formula	space group	theory	remark	result
Na3Ni3IO8	R-3m	r²SCAN+U	-	quadrupole coupling size (Ni) 45.2 MHz; highest NQR line (Ni) 22.6 MHz; field gradient Vzz (I) 1.87 ×10²¹ V/m²; field gradient's asymmetry (I) 0.00; quadrupole coupling size (I) 31.1 MHz; highest NQR line (I) 9.33 MHz
ordered WSe0.5S1.5	Pm	r²SCAN+rVV10	-	electron mass within layers 0.61 m_e; electron density of states mass 1.3 m_e; effective density of conduction states at 300 K 3.8e+19 per cm³; distance to the next conduction band 0.14 eV; hole mass 0.72 m_e; hole mass within layers 0.69 m_e
NbRhPd2	P4/mmm	r2SCAN	-	electrons per atom (filled shells, Nb 4d) 4.0; band centre from the Fermi level (filled shells, Nb 4d) -3.70 eV; electrons per atom (filled shells, Rh 4d) 8.3; band centre from the Fermi level (filled shells, Rh 4d) -3.13 eV; electrons per atom (filled shells, Pd 4d) 9.2; band centre from the Fermi level (filled shells, Pd 4d) -3.92 eV
LiFeAlF6	P4_2nm	r²SCAN+U shifted to the HSE06 gap	-	refractive index at 589 nm (across c) 1.45; refractive index at 589 nm (along c) 1.46
Na3PoF	Pm-3m	r²SCAN with spin–orbit coupling	-	valence spin splitting 0.00 meV; valence spin splitting coefficient α 0.00 eV Å; conduction spin splitting 0.00 meV; conduction spin splitting coefficient α 0.00 eV Å
Rb4BiNp3S8	R-3m	r²SCAN+rVV10	-	nearest neighbours (Np–S) 2.84 Å; nearest neighbours (Bi–S) 2.86 Å; nearest neighbours (Rb–S) 3.30 Å
Eu5(BO3)3F	Pnma	r2SCAN	-	mean Bader basin volume (Eu) 18.3 Å³; mean Bader basin volume (B) 1.7 Å³; mean Bader basin volume (O) 14.9 Å³; mean Bader basin volume (F) 14.8 Å³
TlNi(SO4)2	C2/m	r²SCAN+U	-	field gradient Vzz (Tl) -7.04 ×10²¹ V/m²; field gradient's asymmetry (Tl) 0.27; field gradient Vzz (Ni) -2.22 ×10²¹ V/m²; field gradient's asymmetry (Ni) 0.05; quadrupole coupling size (Ni) 8.69 MHz; highest NQR line (Ni) 4.35 MHz
CsS2O4	P2_1/c	r2SCAN	-	hole mass (along c) 3.9 m_e; hole mass (along b) 20 m_e
Sc4AuAlC2	P-6m2	r2SCAN	-	states at the Fermi level per eV per atom of its element (Sc 3d) 0.57; states at the Fermi level per eV per atom of its element (Au 5d) 0.031; states at the Fermi level per eV per atom of its element (Al 3p) 0.43; states at the Fermi level per eV per atom of its element (C 2p) 0.064
CaCo2SiB	I4mm	r2SCAN	metallic, and in good metals electrons carry most of the heat	bulk over shear modulus 1.20; longitudinal sound speed 6.18 km/s; transverse sound speed 3.88 km/s; mean sound speed 4.27 km/s; Debye temperature 532 K; minimum lattice thermal conductivity 1.4 W/(m K)
NbPS6	I4_1/acd	r²SCAN+rVV10	-	mean electron effective mass 1.60 electron masses
LiAlP2S6	C2/c	r²SCAN+rVV10	-	elastic constant (C11) 89.4 GPa; elastic constant (C12) 20.0 GPa; elastic constant (C13) 6.7 GPa; elastic constant (C22) 106 GPa; elastic constant (C23) 5.4 GPa; elastic constant (C33) 26.7 GPa
LaMg3As3	P6_3/mmc	r²SCAN+rVV10	-	volume 25 Å³ per atom
Mg2TiRh3	Cmmm	r2SCAN	-	permittivity at 633 nm (ε1) 1.3; permittivity at 633 nm (ε2) 17
K2Hf(IO3)6	R-3	r2SCAN	-	energy above hull 0.0 meV/atom; cohesive energy 3.43 eV/atom; density 5.01 g/cm³; formation energy with spin-orbit coupling -0.945 eV/atom
AgSCl	Cm	r²SCAN+rVV10	-	mean Bader charge (Ag) 0.63 e; mean Bader charge (S) -0.08 e; mean Bader charge (Cl) -0.55 e
Sn2BiSb	R-3m	r²SCAN+rVV10	-	nearest neighbours (Sn–Sb) 3.06 Å; nearest neighbours (Sn–Bi) 3.13 Å
ordered Ba0.5Sr0.5Ga0.5Al0.5	Amm2	r2SCAN	-	shear modulus 12.4 GPa; Young's modulus 31.9 GPa; Poisson ratio 0.29; density 3.82 g/cm³; hydrostatic bulk modulus 22.8 GPa; universal anisotropy index 3.2
Pb2MnPuO6	C2/m	r²SCAN+U	-	nearest neighbours (Pu–O) 1.91 Å; nearest neighbours (Mn–O) 1.94 Å; nearest neighbours (Pb–O) 2.44 Å
Ti3P-type La3Ge	P4_2/n	r2SCAN	-	formation energy -0.6 eV per atom
Sc6Ge2BiTe3	C2/m	r2SCAN	-	electrons per atom (filled shells, Bi 6s) 1.7; band centre from the Fermi level (filled shells, Bi 6s) -11.39 eV; electrons per atom (filled shells, Bi 6p) 4.0; band centre from the Fermi level (filled shells, Bi 6p) -2.77 eV; electrons per atom (filled shells, Te 5s) 1.7; band centre from the Fermi level (filled shells, Te 5s) -12.26 eV
Tl3La2TmS6	C2/m	r²SCAN+rVV10 shifted to the HSE06 gap	4f levels left out	calculated onset above band gap 0.97 eV; onset of direct absorption at 10 per μm 3.79 eV; direct absorption at 589 nm 0.00 per μm; efficiency of an ideal solar cell 0.5 μm thick by direct absorption 2.3 %
NiIr2Ga3	P4/mmm	r2SCAN	-	colour CIELAB (L*) 74; colour CIELAB (a*) 4; colour CIELAB (b*) 6; colour CIELAB (C*) 8
MgFePt2	P4/mmm	r2SCAN	-	calculated band gap 0.0 eV
Cs2US2Cl4	C2/m	r²SCAN+rVV10	-	nearest neighbours (U–S) 2.35 Å; nearest neighbours (U–Cl) 2.60 Å; nearest neighbours (Cs–Cl) 3.63 Å
Nb3SeBr4Cl3	P3m1	r²SCAN+rVV10	-	volume 25 Å³ per atom
ordered Sr0.25Ca0.75SnO3	Pm	r2SCAN	-	electron density of states mass 0.41 m_e; effective density of conduction states at 300 K 6.5e+18 per cm³; distance to the next conduction band 2.56 eV; hole mass 3.6 m_e; hole density of states mass 4.0 m_e; effective density of valence states at 300 K 2e+20 per cm³
SrEuTe2	R-3m	r²SCAN+rVV10	-	permittivity at 633 nm (ε1) 6.5; permittivity at 633 nm (ε2) 0.79
Nb2Co4P3	P-62m	r2SCAN	-	electrons per atom (filled shells, Nb 4d) 4.4; band centre from the Fermi level (filled shells, Nb 4d) -3.30 eV; electrons per atom (filled shells, Co 3d) 7.9; band centre from the Fermi level (filled shells, Co 3d) -2.37 eV; electrons per atom (filled shells, P 3p) 3.7; band centre from the Fermi level (filled shells, P 3p) -5.71 eV
BaZn2Ga2	I4/mmm	r2SCAN	-	electrons per atom (filled shells, Ba 5p) 6.0; band centre from the Fermi level (filled shells, Ba 5p) -13.30 eV; electrons per atom (filled shells, Zn 3d) 10; band centre from the Fermi level (filled shells, Zn 3d) -7.30 eV; electrons per atom (filled shells, Ga 4s) 1.5; band centre from the Fermi level (filled shells, Ga 4s) -5.75 eV
RbCaNpCl6	P-31c	r²SCAN+U	-	band centre from the valence band top (filled shells, Cl 3p) -3.02 eV